DFT results

hexagonal Sc3Ga [P63/mmc, No. 194], (0001) facet, d_slab = 9.8 Å; GGA-PBEsol; electron work function: 3.75 eV